Calculated properties

According to r2SCAN+rVV10//rev-vdW-DF2, the formation of OOH* and H* from H2O2* on the Mo(110) slab with Cp preadsorbed at a surface density of 2.3 nm⁻² (1.75 nm² cell) (remark: the same calculation in rev-vdW-DF2 missed its lab check on clean surfaces' barriers; only an estimate, as no saddle converged; a reactant or product has no intact minimum; the clean surface's cell may differ in width; the clean surface's value is doubtful) has a ΔETS relative to the clean surface (gas-phase reference for both) of -0.83 eV.
According to TASK, Se substituted for the threefold-coordinated N of a dangling bond backed by three Ga, near the interface of SiO2 with the polar faces of GaN (1.1 Å into the GaN from interface 2, the N face, (000-1), of GaN against SiO2) (remark: one site in one model; shallow levels aren't counted) has a q (E_VBM ≤ EF ≤ E_CBM, GaN) of 0.00 e.
According to DFT-HSE06, B on N's site in h-BN (space group P63/mmc) (net spin 1 μB at charge +1 and 0 μB at charge 0) (remark: such energies were too low in their lab check) has a vertical emission energy for radiative electron capture at charge state +1 of 3.58 eV and a vertical hole photoionization energy of the defect in charge state +1 of 1.96 eV.
According to DFT-HSE06, a pair made of H in an interstitial position and Mn at the Ga position in GaN (charge 0, spin 5/2, about C3v symmetry, nucleus: Ga with 4 N at 1.93 to 2.00 Å, 2.73 Å from the atom with the most spin, mean of 3 alike) (remark: the isotropic part lacks core polarization) has a Fermi contact term for ⁶⁹Ga of 1.35 MHz and an axial hyperfine coupling constant b of ⁶⁹Ga (with A∥ = a + 2b) of 0.61 MHz.